Computed values

PtZn2Ge [P63/mmc] was studied in r2SCAN+SOC, where its calculated bandgap energy equals 0.0 eV. tetragonal IrNiCu [I4mm, #107] (under 7.5 GPa pressure) was studied in HSE06, where its calculated bandgap energy equals 0.0 eV. Within DD-r2SCANH, CdBeSSe [Pmn21] (+0.8% biaxial strain in the (001) plane) is found to have a calculated bandgap energy of 3.5 eV. hexagonal SiSn [P-6m2, #187] (biaxial ε$_∥$ = +1%, (0001) plane) was studied in SCAN, where its calculated bandgap energy equals 0.2 eV.